DFT results

- gas-phase reaction Li(OiPr) → Li(OH) + propene: PBE0-D3(BJ) (remark: not checked against measurements) reaction enthalpy at 298 K 73.9 kJ/mol, reaction entropy at 298 K and 1 bar 154 J/(mol K)